First-principles data

compound, symmetry, case, theory, remark, smallest-magnitude principal value of the ⁴⁷Ti hyperfine tensor [MHz], ⁴⁷Ti hyperfine matrix eigenvalue with the second-largest absolute value [MHz], ⁴⁷Ti principal hyperfine coupling constant (largest in magnitude) [MHz], core correction A_1c to the isotropic ⁴⁷Ti HFCC [MHz]
rutile TiO2, P4_2/mnm, "Os_Ti, charge +2, spin 1, about C2h symmetry, nucleus: Ti with 6 O at 1.84 to 2.09 Å, 3.05 Å from the atom with the most spin, mean of 2 alike", hybrid DFT (HSE06), hardly checked against measurements for such a metal, -4.75, -5.35, -7.08, 0.07
beta-Ga2O3, C2/m, "C_O–Ti_Ga pair, charge 0, spin 1/2, on the Ga site with 6 O at a mean 2.00 Å and the O site with 3 Ga at a mean 1.87 Å, about Cs symmetry, nucleus: Ti with 1 C at 1.91 Å and 5 O at 1.92 to 2.15 Å, part of the defect, 1.91 Å from the atom with the most spin", hybrid DFT (HSE06), "transition-metal guests' couplings missed their lab check; this charge is never the stable one; much of the isotropic part may be the PAW potential's error; the orbital term is left out, and may be large", -0.23, 4.46, 10.2, 6.09